Simulation summary

an isolated Ru adatom on Co(0001) with 25% Mg in the top layer was studied in transition-state theory on r²SCAN+rVV10 with RPBE's prefactor (remark: not checked against measurements; the added element's arrangement is assumed), where its rate constant k_hop(25 °C) per path, easiest direction equals 8.9e-10 s⁻¹, its rate constant k_hop(100 °C) per path, easiest direction equals 1.9e-05 s⁻¹, its rate constant k_hop(250 °C) per path, easiest direction equals 1.7 s⁻¹ and its rate constant k_hop(400 °C) per path, easiest direction equals 950 s⁻¹.

a single W adatom on 3% biaxially tensile-strained Cu(100) was studied in transition-state theory on r²SCAN+rVV10 (remark: not checked against measurements; the adatom is metastable, as it's lower once it enters or rearranges the surface; functionals disagree on its spin), where its rate constant k_hop(25 °C) per path, easiest direction equals 0.89 s⁻¹, its rate constant k_hop(100 °C) per path, easiest direction equals 280 s⁻¹, its rate constant k_hop(250 °C) per path, easiest direction equals 190000 s⁻¹ and its rate constant k_hop(400 °C) per path, easiest direction equals 7.3e+06 s⁻¹.

Within transition-state theory on r²SCAN+rVV10, Pt_1 on Mo(110) (remark: this method missed its lab check on barriers) is found to have a rate constant k_hop(25 °C) per path, easiest direction of 140 s⁻¹, a rate constant k_hop(100 °C) per path, easiest direction of 13000 s⁻¹, a rate constant k_hop(250 °C) per path, easiest direction of 2.4e+06 s⁻¹ and a rate constant k_hop(400 °C) per path, easiest direction of 4.3e+07 s⁻¹.

Within transition-state theory on PBEsol, a single Mo adatom on Ta(100) (remark: the same calculation in r2SCAN+rVV10 missed its lab check on barriers; the prefactor is assumed, and may be tenfold off) is found to have a rate constant k_hop(25 °C) per path, easiest direction of 1.2e-11 s⁻¹, a rate constant k_hop(100 °C) per path, easiest direction of 9e-07 s⁻¹, a rate constant k_hop(250 °C) per path, easiest direction of 0.34 s⁻¹ and a rate constant k_hop(400 °C) per path, easiest direction of 450 s⁻¹.